First-principles data

Task: estimate the DFT (r2SCAN) result for a (101̄6)-oriented Zr₃Nb₈C₇ surface (space group P3̄m1).
Answer: surface energy 2.18 J/m²

Task: estimate the DFT (r2SCAN) result for the (111) surface of Al3RuO6 (space group C2).
Answer: surface energy 1.88 J/m²

Task: estimate the r2SCAN+rVV10 result for the (11-1) surface of Pt2BP7F24 (space group Pm).
Answer: surface energy 0.10 J/m²

Q: What does DFT (r2SCAN) give for the (01-12) surface of LiIrCuZn3 (space group P3m1)?
A: The surface energy is 1.30 J/m².